First-principles data

compound  case  functional  remark  ⁶⁷Zn Fermi contact parameter a [MHz]  ⁶⁷Zn dipolar hyperfine coupling T (A∥ = a_iso + 2T) [MHz]
ZnO  Ir-on-Zn substitution (Ir(Zn)), charge 0, spin 3/2, about C3v symmetry, nucleus: Zn with 4 O at 1.97 Å, 3.31 Å from the atom with the most spin, mean of 3 alike  DD-PBE0 on HSE06 geometries  the isotropic part lacks core polarization  -0.50  -0.14